Computed values

1. strontium zirconium ruthenium oxide (Sr2ZrRuO6) (space group I4/m, #87), F(O) (6-fold site), with 8.33% fluorine: DFT-PBEsol density of states within about 0.4 eV of the Fermi level 0.325 states/eV per atom, spin polarisation near the Fermi level -71.20 %, net spin moment of the cell 3 μB, largest spin moment on one atom 0.892 μB
2. tetragonal tungsten disilicide, (001)-oriented surface, slab thickness = 7.8 Å: rev-vdW-DF2 work function 4.67 eV; vs experiment: WSi2 (I4/mmm): work function 4.7 eV (approximate mid-value of reported values)
3. Ga2NP (space group P3m1, #156), (11-20)-oriented surface, slab thickness = 7.0 Å: MACE-MPA-0 (machine-learned potential) surface energy 0.40 J/m²
4. tungsten mononitride (WN) (space group P63mc, #186), O(N), site fraction 1/18: DFT-r2SCAN density of states within about 0.4 eV of the Fermi level 0.608 states/eV per atom
5. hafnium titanium tin sulfide (Hf2TiSnS8) (space group Cm, #8): PBE+D3(BJ) formation energy -1.29 eV per atom
6. boron phosphide (BP), ultrathin sheet: PBE+D4 electron affinity 4.42 eV
7. BC8 carbon, (001)-oriented surface, H-passivated thin film, t = 8.9 Å: DFT-PBEsol electron affinity 0.92 eV
8. TiRuO4 (space group P-421m), neutral Ti vacancy, 24-atom cell, from the pure elements: AM05 (remark: doubtful: it includes the strain energy of another functional's geometry) formation energy 9.30 eV
9. ordered Ge0.125Si0.875 (space group Fmm2, #42): r2SCANh computed band gap 1.17 eV
10. 2H-silicon carbide (space group P63mc, #186), with -0.75% equibiaxial strain applied parallel to (0001): DFT-r2SCAN computed widest gap near the Fermi level 2.562 eV, computed gap between filled and empty levels 2.562 eV; vs experiment: unstrained SiC (2H, P63mc): band gap 3.2 eV
11. ordered Mg0.5Zn0.5O (space group P3m1, #156), (11-20)-oriented surface, slab thickness = 4.9 Å: DFT-r2SCAN surface energy 1.38 J/m²
12. tantalum tungsten selenide (TaWSe4), neutral V(W) in a sheet, calculated in a cell of 36 atoms: DFT-PBE height between the outermost atoms 3.687 Å, mean outward shift of the defect site's first shell of neighbours 0.011 Å, largest shift of a host atom 0.243 Å